Within RPA, on RPBE's structures, the (114) surface of Pd4Cu3Si (I4/mmm) (sites: 1) is found to have an adsorption energy of H in the RPA of -0.32 eV, an adsorption energy of S in the RPA of -1.75 eV and an adsorption energy of H less that of S in the RPA of 1.43 eV. Within RPA, on RPBE's structures, the (001) surface of Rh3SnB (P4/mbm) (sites: 1) is found to have an adsorption energy of H in the RPA of -0.32 eV. Within RPA, on RPBE's structures, the (110) surface of rutile-type RuO2 (sites: 1) is found to have an adsorption energy of H in the RPA of -1.22 eV. The (110) surface of Ni2AlGe3 (C222_1) was studied in RPA, on RPBE's structures, where its adsorption energy of H in the RPA equals -0.34 eV, its adsorption energy of CO in the RPA equals -1.03 eV and its adsorption energy of H less that of CO in the RPA equals 0.69 eV. Within RPA, on RPBE's structures, the (001) surface of Zr4Ga3Ge (Pmm2) (sites: 1) is found to have an adsorption energy of H in the RPA of -0.44 eV. The (10-10) surface of zincite (ZnO) (sites: 1) was studied in RPA, on RPBE's structures, where its adsorption energy of H in the RPA equals 0.58 eV. The (111) surface of Ni2PtCu (P4/mmm) was studied in RPA, on RPBE's structures, where its adsorption energy of H in the RPA equals -0.54 eV. Within RPA, on RPBE's structures, the (0001) surface of Ru4Rh3 (P-3m1) (sites: 1) is found to have an adsorption energy of H in the RPA of -0.53 eV. The (010) surface of TiGeSi (Cmcm) (sites: 1) was studied in RPA, on RPBE's structures, where its adsorption energy of H in the RPA equals 0.14 eV. The (001) surface of HfMoN (P4/nmm) (sites: 1) was studied in RPA, on RPBE's structures, where its adsorption energy of H in the RPA equals 0.48 eV. Within RPA, on RPBE's structures, the (10-10) surface of Pd5AuIn3 (P6_3/mcm) is found to have an adsorption energy of H in the RPA of -0.44 eV, an adsorption energy of CO in the RPA of -0.96 eV and an adsorption energy of H less that of CO in the RPA of 0.53 eV. Within RPA, on RPBE's structures, the (201) surface of Ni4CuZn3 (P4/mmm) (sites: 1) (remark: relaxed again to a c axis 7% longer than its try's) is found to have an adsorption energy of H in the RPA of -0.69 eV, an adsorption energy of CO in the RPA of -1.39 eV and an adsorption energy of H less that of CO in the RPA of 0.70 eV. The (111) surface of Ni2PtGa (P4/mmm) was studied in RPA, on RPBE's structures, where its adsorption energy of H in the RPA equals -0.54 eV. The (0001) surface of Ta3GaC2 (P6_3/mmc) (sites: 1) was studied in RPA, on RPBE's structures, where its adsorption energy of H in the RPA equals -1.30 eV, its adsorption energy of N in the RPA equals -2.11 eV and its adsorption energy of H less that of N in the RPA equals 0.82 eV. The (100) surface of rocksalt TiC (Fm-3m) (sites: 1) was studied in RPA, on RPBE's structures, where its adsorption energy of H in the RPA equals -0.37 eV. The (10-14) surface of HfNbC2 (R-3m) (sites: 1) was studied in RPA, on RPBE's structures, where its adsorption energy of H in the RPA equals 0.04 eV.